{"compound": "rhombohedral Sc₂PTe₂", "space_group": "No. 166", "method": "DFT (LDA)", "remark": "doubtful: it includes the strain energy of another functional's geometry", "formation energy [eV/atom]": -1.2}
{"compound": "CuGaOS", "space_group": "P21/c", "system": "(001) surface, 14.7 Å film", "method": "hybrid DFT (HSE06)", "computed band gap [eV]": 1.8}
{"compound": "monoclinic Zr₄Nb₂C₃N₃", "space_group": "No. 12", "method": "hybrid DFT (HSE06)", "density of states within about 0.4 eV of the Fermi level [states/eV per atom]": 0.210}
{"compound": "NaBH3", "space_group": "P-1", "system": "Li substituting for Na, 1 in 12", "method": "r2SCAN+D3(BJ)-ATM", "substitution energy [eV]": 0.1}
{"compound": "RbInP", "space_group": "C2/m", "method": "DFT (PBEsol)", "computed smallest direct gap [eV]": 0.896}
{"compound": "orthorhombic Ti₄Pt₃NiGe₄", "space_group": "No. 38", "system": "neutral vacancy on the Ge sublattice (next to 1 Ni, 3 Pt and 6 Ti), 24 atoms per supercell", "method": "DD-r2SCANH", "remark": "doubtful", "net spin moment of the cell [μB]": 0.250, "largest spin moment on one atom [μB]": 0.067}
{"compound": "rhombohedral Bi₂Se₂Te", "space_group": "No. 160", "system": "isolated sheet, 1-layer slab", "method": "r2SCAN+D3(BJ)", "formation energy [eV/atom]": -0.3}
{"compound": "orthorhombic Sr₃Mg₄Au₄", "space_group": "No. 71", "method": "r2SCAN+SOC", "density of states within about 0.4 eV of the Fermi level [states/eV per atom]": 0.454}
{"compound": "BaCu2O2", "space_group": "I41/amd", "system": "Co substituting for Cu, 1 in 12", "method": "DFT (PBEsol)", "remark": "doubtful: it relaxed to a cell whose proportions differ from the given one's by over 8%", "substitution energy [eV]": 0.8}
{"compound": "tetragonal Hf₄NbN₄", "space_group": "No. 87", "system": "(001) facet, slab thickness = 9.1 Å", "method": "DFT (r2SCAN)", "work function [eV]": 2.9}
{"compound": "monoclinic La₆PS₅", "space_group": "No. 12", "method": "PET-OMat-S (machine-learned potential)", "volume [Å³/atom]": 26}
{"compound": "Ru3Rh4Co7", "space_group": "P3m1", "method": "DFT (r2SCAN)", "remark": "doubtful: it includes the strain energy of another functional's geometry", "formation energy [eV/atom]": 0.1}
{"compound": "orthorhombic MnPt₆Zn₅", "space_group": "No. 65", "method": "DFT (r2SCAN)", "remark": "not the ground state", "volume [Å³/atom]": 14}
{"compound": "MnNiAl2", "space_group": "P4/mmm", "method": "MACE-MPA-0 (machine-learned potential)", "volume [Å³/atom]": 13}
{"compound": "tetragonal Y₃ScAg₂", "space_group": "No. 123", "method": "DFT (PBEsol)", "volume [Å³/atom]": 24}
{"compound": "SnSe5", "space_group": "C2/m", "system": "sheet, 1 layer", "method": "HSE06+D3", "ionization energy [eV]": 6.2}